First-principles data

RuRh2Ga3 (P4/mmm); GGA-PBEsol (remark: without LO-TO splitting); highest Γ-point phonon frequency 257 cm^-1
RbKSrCaSb2 (Pmm2); GGA-PBEsol; volume per atom 41.1 Å³ per atom
trigonal InAl₃P₃Sb (No. 156); SevenNet-0 (machine-learned potential) (remark: without LO-TO splitting); highest Γ-point phonon frequency 409 cm^-1
rhombohedral InB₄NAs₄ (No. 160); GFN1-xTB (tight binding); volume per atom 13.4 Å³ per atom